Simulation summary

With HISS, we obtain for an As dopant on an O site (As_O) in alpha-aluminium oxide (R-3c, rhombohedral) (net spin 1 μB at charge 0 and 0 μB at charge -1) (remark: this method missed its lab check) a (-/0) level relative to the valence band maximum of 5.28 eV and a (-/0) level's depth below the conduction band minimum of 4.16 eV.